Computed values

| Formula | System | Theory | Remark | Result |
|---|---|---|---|---|
| amorphous InGaZnO4 | Zn atom (bonded to 4 O; 3.57 Å from the defect) at an O vacancy (charge 0; the missing O was bonded to 1 Ga and 2 Zn; nearest metals Zn at 1.8 Å, Zn at 2.4 Å, Ga at 3.5 Å, Zn at 3.6 Å and Zn at 3.6 Å) | r2SCAN | such values missed their lab check; a learned potential made the glass; it may ionize in a larger cell; includes a lasting rearrangement of the glass | ⁶⁷Zn quadrupolar coupling constant C_Q 25.0 MHz; quadrupolar asymmetry 0.80 |
| methylated amorphous SiO2 (a model of SiOCH), with 2.8 Si-CH3 and 1.4 OH per nm², carrying the product of Ru(chd)(CO)3 → Ru(chd)(CO)2* + CO | reaction Ru(chd)(CO)2* + H2 → Ru(chd)(CO)(H2)* + CO, supercell area of 1.45 nm² | r2SCAN+rVV10 | not checked against measurements; one patch of a glass that a learned potential made; the slab may have a lower form | energy of the adsorbed products relative to the separated reactants 1.26 eV; ΔE, separated reactants → separated products 1.46 eV; energy cost of desorbing the volatile by-product 0.20 eV |